When a surface W atom (bonded to 10 W, and to S of the adsorbate; level with the adsorbate-free surface's top heavy atom; one of 2 alike) beside intact adsorbed BuSH on bare W(110) slab (θ = 0.88 nm⁻²) is calculated with r2SCAN ΔSCF on r2SCAN+rVV10 geometries (remark: its lab check passed, but had no case like this; at best metastable, as a reacted form is lower), the W 4f7/2 BE (vs. EF, one-point calibration to experiment) is 31.16 eV, the W 4f7/2 binding energy shift relative to the substrate peak is -0.23 eV, the W 4f7/2 core-level shift excluding final-state screening, relative to the same line of the substrate is -0.10 eV and the final-state component of the W 4f7/2 CLS (referenced to the substrate line) is -0.13 eV.